Computed values

## β-Si3N4(0001) surface with 6.0 NH2/nm² and 6.0 NH/nm², reaction N-InMe2* + N2H4 → N-InMe(NHNH2)* + CH4 (co-reactant's ligand exchange; following N-H* + InMe3 → N-InMe2* + CH4; the grafted In is bonded to one N and two NH2 of the surface), calculated in a cell of 1.50 square nanometers
r2SCAN+rVV10 results
H-C distance at the transition state (a bond that the reaction forms): 1.62 Å
In-N distance at the transition state (a bond that the reaction forms): 2.33 Å
N-H distance at the transition state (a bond that the reaction breaks): 1.16 Å
In-C distance at the transition state (a bond that the reaction breaks): 3.00 Å
lower bound on the transition state's imaginary frequency: 495 cm-1